Q: What does DFT (PBEsol) give for the (101) surface plane of orthorhombic Y3RuGe2 (space group Pnma, #62)?
A: The work function is 2.99 eV.

Q: What does DFT (r2SCAN) give for the (01-18) surface plane of rhombohedral Y2Zr2N3 (space group R-3m, #166)?
A: The work function is 2.58 eV.

Task: estimate the DFT (r2SCAN) result for the (110) surface plane of CsCl-type LiAg (space group Pm-3m, #221).
Answer: work function 3.40 eV

Task: estimate the r2SCAN+rVV10 result for the (103) surface plane of orthorhombic Tb3As2S (space group Immm, #71).
Answer: work function 3.08 eV

Q: What does r2SCAN+rVV10 give for the (001) surface of Sc2Mg2Zn (space group I4/mmm)?
A: The work function is 3.37 eV.

Q: What does DFT (r2SCAN) give for the (20-1) surface plane of monoclinic Y5Au2 (space group C2/c, #15)?
A: The work function is 3.30 eV.

Task: estimate the DFT (r2SCAN) result for the (11-21) surface plane of hexagonal C40 TiSi2.
Answer: work function 4.12 eV
Experiment gives TiSi2 (Fddd) a work function of 4 eV.

Q: What does DFT (r2SCAN) give for the (103) surface plane of tetragonal Hf2Si (space group I4/mcm, #140)?
A: The work function is 3.78 eV.

Task: estimate the DFT (r2SCAN) result for the (001) surface plane of orthorhombic Ca2Co2GeN (space group Immm, #71).
Answer: work function 2.53 eV

Q: What does DFT (r2SCAN) give for the (112) surface plane of orthorhombic Ti8ON3 (space group Cmmm, #65)?
A: The work function is 3.09 eV.

Task: estimate the DFT (r2SCAN) result for the (001) surface of Hf3Os (space group I-42m).
Answer: work function 3.45 eV

Task: estimate the DFT (r2SCAN) result for the (061) surface of Gd2Ni2In (space group Cmmm).
Answer: work function 3.36 eV